Computed values

monoclinic HfO2 in P21/c, Li on Hf's site, in its lowest form at each charge by HSE (remark: not checked against measurements) → E(−/3−) - E_VBM 1.72 eV, linear pressure coefficient of ε(-1/-3) − E_VBM 14 meV/GPa, ∂(E_CBM − ε(-1/-3))/∂P -14 meV/GPa
In interstitial in carbon-doped oxide (SiCOH) with CH3:Si = 2:3, averaged over cells with only the lowest-energy site of each counted by r²SCAN (remark: not checked against measurements; the glass is a bond-switching model; inside a band) → E(2+/+) - E_VBM -0.49 eV
Re on S's site in free-standing monolayer 2H-MoS2 by HSE (remark: such values missed their lab check) → E(0/−) - E_VBM 2.45 eV, E_CBM - E(0/−) -0.22 eV, ε(0/-1) vs. vacuum -3.93 eV
zinc blende GaAs in F-43m, #216, defect pair of an As-on-Ga antisite defect and a vacancy on the Ga sublattice (As_Ga–V_Ga), most stable configuration of each charge state by HSE → E(−/2−) - E_VBM 1.22 eV, linear pressure coefficient of ε(-1/-2) − E_VBM 29 meV/GPa, ∂(E_CBM − ε(-1/-2))/∂P 88 meV/GPa
cubic SrTiO3 in Pm-3m, #221, Sr-site Ge (Ge_Sr) by r2SCAN with HSE06 band edges (remark: the host's gap is unsure) → E(2+/0) - E_VBM 2.04 eV, E_CBM - E(2+/0) 1.29 eV
gamma-InSe, P interstitial (P_i) by G0W0@r2SCAN + r2SCAN+rVV10 relaxation energies (remark: a lower state may be missing; not converged with the cell's size; not checked against measurements) → E(+/0) - E_VBM 0.46 eV, E(0/−) - E_VBM 0.83 eV
alpha-Al2O3 in R-3c, Pt on Al's site by G0W0@r2SCAN + r2SCAN relaxation energies (remark: spin-orbit coupling matters here, and is left out; less sure for a partly filled d or f shell; the carriers may be the host's own; a charge may not be stable; the host's gap may be too narrow; not converged with the cell's size; not checked against measurements) → E(2+/+) - E_VBM 0.61 eV
orthorhombic Si2ON2 in Cmc21, #36, B interstitial (B_i) by HSE (remark: a lower state may be missing; the host's gap may be too narrow; this method missed its lab check) → E(3+/2+) - E_VBM 1.36 eV, E_CBM - E(3+/2+) 5.23 eV, E(2+/+) - E_VBM 1.88 eV, E_CBM - E(2+/+) 4.72 eV, E(+/0) - E_VBM 2.51 eV, E_CBM - E(+/0) 4.08 eV
carbon substituting for sulfur in a free-standing black-phosphorus-like puckered SnS monolayer by dielectric-dependent range-separated hybrid r2SCAN (remark: such values missed their lab check) → E(+/0) - E_VBM 0.82 eV, E_CBM - E(+/0) 2.26 eV, ε(+1/0) vs. vacuum -4.85 eV, E(0/−) - E_VBM 1.76 eV, E_CBM - E(0/−) 1.33 eV, ε(0/-1) vs. vacuum -3.92 eV
wurtzite GaN in P63mc, #186, Ga-site K (K_Ga), total spin moment of 1 μB in the -1 charge state and 0 μB in the -2 charge state by HISS (remark: this method missed its lab check) → E(−/2−) - E_VBM 2.01 eV, E_CBM - E(−/2−) 2.05 eV
baddeleyite (ZrO2), Zr-site Rh (Rh_Zr) by r2SCAN with HSE06 band edges (remark: less sure for a partly filled d or f shell; the host's gap may be too narrow) → E(−/3−) - E_VBM 4.00 eV, E_CBM - E(−/3−) 1.21 eV
trigonal LiNbO3, Cl interstitial (Cl_i) by DD-RSH-CAM (remark: a lower state may be missing; the guest may have taken a host atom's site; this method missed its lab check) → E(3+/+) - E_VBM 2.72 eV, E_CBM - E(3+/+) 3.57 eV, E(+/−) - E_VBM 3.63 eV, E_CBM - E(+/−) 2.66 eV
Sb on S's site in free-standing monolayer 2H-WS2 by HSE (remark: such values missed their lab check) → E(+/0) - E_VBM -0.10 eV, E_CBM - E(+/0) 2.46 eV, ε(+1/0) vs. vacuum -6.21 eV, E(0/−) - E_VBM 0.90 eV, E_CBM - E(0/−) 1.47 eV, ε(0/-1) vs. vacuum -5.22 eV
ceria (CeO2), substitutional germanium impurity at the cerium site by r2SCAN with HSE06 band edges (remark: r2SCAN misplaces the host's 4f levels; the host's gap may be too narrow; the carriers probably lie mostly on the host's atoms) → E(4+/3+) - E_VBM 0.59 eV, E_CBM - E(4+/3+) 3.04 eV, E(3+/2+) - E_VBM 0.84 eV, E_CBM - E(3+/2+) 2.79 eV, E(2+/0) - E_VBM 1.23 eV, E_CBM - E(2+/0) 2.40 eV
β-Si3N4, Si-site vanadium, total spin moment of 2 μB in the -1 charge state and 3 μB in the -2 charge state by HISS (remark: this method missed its lab check) → E(−/2−) - E_VBM 5.50 eV, E_CBM - E(−/2−) 1.12 eV
Mo-site Ta in free-standing 2H-MoSe2 single layer by r2SCAN+rVV10 (remark: such values missed their lab check) → E(0/−) - E_VBM 0.45 eV, E_CBM - E(0/−) 1.12 eV, ε(0/-1) vs. vacuum -5.13 eV